LaPdSn3 (space group I4mm, tetragonal) was studied in r2SCAN+rVV10, where its D_calc equals 7.88 g/cc, its energy relative to competing phases equals 54 meV per atom, its cohesive energy per atom equals 4.49 eV per atom and its density of states at the Fermi level equals 0.24 per eV per atom.